crystal & symmetry & case & functional & remark & result & measured \\
\hline
PbSnSeTe & Amm2 & -1% biaxial strain in the (010) plane & HSE12s & - & calculated smallest direct gap 0.660 eV & - \\
Zn2HgBeS4 & #160 & +1.5% uniaxial deformation along [1-100] & r2SCAN & - & lowest optical phonon at the zone centre (negative if imaginary) 28.46 cm⁻¹; mean electronic relative permittivity 6.000; long-wavelength refractive index (mean over directions) 2.450 & - \\
BeO & F-43m & +3% biaxial strain in the (001) plane, other dimensions held & PBEsol & without LO-TO splitting & highest zone-center phonon 652 cm⁻¹ & unstrained BeO (bromellite, P63mc): highest zone-centre phonon 1097 cm⁻¹ (Raman) \\
Al5PAsSb3 & #44 & - & r2SCAN & doubtful & mean electronic relative permittivity 9.410; long-wavelength refractive index (mean over directions) 3.068 & - \\